First-principles data

α-alumina (R-3c, No. 167), nearest-neighbor Si_Al–C_Al pair, charge state 0, C3 symmetry
functional: PBEsol at r²SCAN's lattice
mean C–O distance (defect C to 3 O neighbours): 1.495 Å
mean Si–O distance (defect Si to 3 O neighbours): 1.762 Å

α-quartz silica, nearest-neighbor V_O–C_Si pair, charge state +2, C1 symmetry
functional: r2SCAN meta-GGA
remark: further local modes may be missing
mean C–O distance (defect C to 3 O neighbours): 1.281 Å
total spin magnetic moment: 0 μ_B